First-principles data

compound  space group  case  theory  E_rel (reference: Imm2 ordering, 29% unlike pairs) [meV/atom]
Ga5Al2N7  Imm2, No. 44  43% unlike-species pairs, Imm2 ordering  GGA-PBEsol  -0.693